Crystal & Space group & Case & Theory & Computed VBM–CBM gap [eV] \\
\hline
TaNb3N4 & C2 & C2 order with 38% unlike pairs & SCAN & 0.00 \\
AlAs₃Ga₂ & P3m1 & - & PBEsol & 0.71 \\